{"formula": "orthorhombic Cs2HgSn", "sg": "Cmcm, #63", "xc": "HSE", "computed band gap [eV]": 0.70}
{"formula": "hexagonal In3Ni2PdTh3", "sg": "P-62m, #189", "case": "spin-restricted", "xc": "r²SCAN", "G [GPa]": 39, "E [GPa]": 105}
{"formula": "orthorhombic Au4Se3Tl2", "sg": "Pmmn, #59", "xc": "r2SCAN+rVV10", "formation enthalpy [eV atom⁻¹]": -0.24}
{"formula": "matlockite-type SrBrF", "sg": "P4/nmm", "xc": "rev-vdW-DF2", "V/N [Å³ per atom]": 21.6}
{"formula": "trigonal manganese(II) hexacyanoferrate(II) (Mn2Fe(CN)6)", "sg": "P-31m, #162", "xc": "r²SCAN", "net magnetic moment μ [μ_B/atom]": 0.00}
{"formula": "rhombohedral P7Sn", "sg": "R-3, #148", "xc": "HSE", "computed band gap [eV]": 2.30}
{"formula": "triclinic Br3I13Nb4", "sg": "P1, #1", "xc": "r2SCAN+rVV10", "net magnetic moment μ [μ_B/atom]": 0.00}
{"formula": "SrReO3", "sg": "Pm-3m", "xc": "r²SCAN", "V/N [Å³ per atom]": 12.6}
{"formula": "NiF3", "sg": "R-3", "xc": "r²SCAN", "G [GPa]": 49, "E [GPa]": 116}
{"formula": "triclinic Ag5Li7S6", "sg": "P1, #1", "case": "ion: Ag, by: vacancy", "xc": "the learned potential PET-MAD (on structures that it relaxed and DFT didn't)", "silver vacancy migration energy E_m (machine-learning interatomic potential) [eV]": 0.18, "MLIP migration energy for three-dimensional vacancy-mediated Ag diffusion [eV]": 0.29}
{"formula": "cubic CrLi4O5", "sg": "F-43m, #216", "xc": "r2SCAN+U", "net magnetic moment μ [μ_B/atom]": 0.00}
{"formula": "rhombohedral CoMn2O6Te", "sg": "R3, #146", "xc": "r2SCAN+U", "V/N [Å³ per atom]": 11.4}
{"formula": "Bi2SnTe4", "sg": "R-3m", "xc": "r²SCAN", "net magnetic moment μ [μ_B/atom]": 0.00}
{"formula": "NbV2Ru", "sg": "Fm-3m", "xc": "r²SCAN", "net magnetic moment μ [μ_B/atom]": 0.00}
{"formula": "trigonal Li7S13Sc3Zr3", "sg": "P3m1, #156", "xc": "r²SCAN", "net magnetic moment μ [μ_B/atom]": 0.00}
{"formula": "rhombohedral CuLuS2", "sg": "R-3m, #166", "xc": "r2SCAN+rVV10", "formation enthalpy [eV atom⁻¹]": -1.42}
{"formula": "SrTaF7", "sg": "Cmcm", "xc": "r²SCAN", "net magnetic moment μ [μ_B/atom]": 0.00}
{"formula": "monoclinic tin sesquioxide (Sn2O3)", "sg": "C2/m, #12", "xc": "GGA-PBE", "V/N [Å³ per atom]": 20.0}
{"formula": "orthorhombic Al4Ba3", "sg": "Immm, #71", "xc": "r²SCAN", "formation enthalpy [eV atom⁻¹]": -0.22}
{"formula": "tetragonal F8TiV", "sg": "P4/mmm, #123", "xc": "r2SCANh", "computed band gap [eV]": 2.43}
{"formula": "orthorhombic I3Lu3SSe2", "sg": "Pmmn, #59", "xc": "GGA-PBE", "formation enthalpy [eV atom⁻¹]": -1.67}
{"formula": "rhombohedral Cr2Ni3O8", "sg": "R-3m, #166", "xc": "r2SCAN+U", "formation enthalpy [eV atom⁻¹]": -1.49}
{"formula": "trigonal Eu2I2O", "sg": "P-3m1, #164", "xc": "r2SCAN+rVV10", "largest atomic magnetic moment [μ_B]": 6.74, "μ_0M_s [T]": 1.13, "modulus of the electron spin polarization P(E_F) [%]": 100, "energy of the lowest non-ferromagnetic order relative to the ferromagnetic state [meV per magnetic atom]": 0.0}
{"formula": "monoclinic Ag2Cs3CuP2", "sg": "C2/m, #12", "xc": "r²SCAN", "crystal density [g/cm³]": 4.98, "energy above the lowest-energy combination of other phases [meV atom⁻¹]": -1, "energy of cohesion [eV atom⁻¹]": 2.71}
{"formula": "tetragonal Mn2Na2OSe2", "sg": "I4/mmm, #139", "xc": "r²SCAN", "computed band gap [eV]": 1.49}
{"formula": "orthorhombic FeLi2Se2", "sg": "Ibam, #72", "case": "double counting: following, kelvin: 600", "xc": "PBEsol+DMFT at 600 K", "relative spectral weight of the magnetic ions at the poorer edge of that gap [%]": 79}
{"formula": "monoclinic sodium yttrium bromide", "xc": "GGA-PBE", "crystal density [g/cm³]": 3.41, "energy above the lowest-energy combination of other phases [meV atom⁻¹]": 15, "energy of cohesion [eV atom⁻¹]": 3.28}
{"formula": "monoclinic In2Ni3O6", "sg": "C2/m, #12", "xc": "r2SCAN+U", "V/N [Å³ per atom]": 11.2}
{"formula": "MnPoBr6", "sg": "R3", "xc": "r2SCAN+U+rVV10", "computed band gap [eV]": 2.88}
{"formula": "tetragonal Ag2CsF5", "sg": "I41md, #109", "case": "bands: r2scan", "xc": "r²SCAN", "frontier d-band width W [eV]": 1.74, "maximum hopping amplitude t_max of the frontier d bands [eV]": 0.229, "frontier d-level spread [eV]": 0.60}
{"formula": "tetragonal sodium manganese dioxide (NaMnO2)", "sg": "I41/amd, #141", "xc": "r2SCAN+U", "energy above the lowest-energy combination of other phases [meV atom⁻¹]": 34}
{"formula": "triclinic Br4NbSe4Si", "sg": "P-1, #2", "xc": "HSE", "computed band gap [eV]": 1.80}